First-principles data

- Pb4Al2O7 [P-3m1, trigonal]: r2SCAN formation energy from the elements -2.0 eV/atom
- KTe3 [Cmcm, orthorhombic]: r2SCAN+rVV10 formation energy from the elements -0.5 eV/atom
- Li2CoO3 [C2/c, monoclinic]: r2SCAN+U formation energy from the elements -1.7 eV/atom
- Cs4Th3O8 [C2/m, monoclinic]: r2SCAN formation energy from the elements -2.9 eV/atom
- YPt2B [P6222, hexagonal]: r2SCAN formation energy from the elements -1.1 eV/atom
- Hg2BO3 [C2, monoclinic]: r2SCAN+rVV10 formation energy from the elements -1.2 eV/atom
- Sr4IrPt3 [Pmma, orthorhombic]: r2SCAN+rVV10 formation energy from the elements -0.7 eV/atom
- Th4Si3Te2 [P-3m1, trigonal]: PBEsol formation energy from the elements -0.9 eV/atom
- H3AsO3 [R3]: r2SCAN+rVV10 formation energy from the elements -1.1 eV/atom
- Cu2AlBSe4 [I-4, tetragonal]: HSE06 formation energy from the elements -0.5 eV/atom
- Ba2CdBr6 [P-62m, hexagonal]: r2SCAN+rVV10 formation energy from the elements -2.0 eV/atom
- Na2Pd [I4/mmm], no spin: r2SCAN formation energy from the elements 0.0 eV/atom